Calculated properties

Compound & Symmetry & Functional & Result \\
\hline
Sr2CaHf3O9 & Pm & r²SCAN & ρ 7.422 g cm⁻³; nearest-neighbor distance averaged over all atoms 2.154 Å; cell parameter a 5.699 Å; b 24.32 Å; lattice parameter c 5.778 Å; ∠(a, c) of the conventional cell 90.11 ° \\
Mn2Zr3SiSn3 & P6_3/mcm & PBE & total magnetic moment per atom 0.71 Bohr magnetons per atom \\